{"compound": "trigonal NbAl", "space_group": "#164", "method": "SevenNet-l3i5 (machine-learned potential)", "formation energy [eV/atom]": -0.01}
{"compound": "tetragonal TiRhCuAl", "space_group": "#99", "method": "MACE-MPA-0 (machine-learned potential)", "lowest optical phonon at the zone centre (negative if imaginary) [cm⁻¹]": 111.0}